Simulation summary

Compound  Space group  Case  Theory  Linear expansion coefficient α at room temperature from uMLIP molecular dynamics [ppm/°C]
Al2Ba3Si3  P-62m  temperature: 800  PET-MAD, by classical dynamics at 300 K  12.9
Nb12Ta6Bi4O13  P4/mmm  temperature: 1600  PET-OMat, by classical dynamics at 300 K  7.9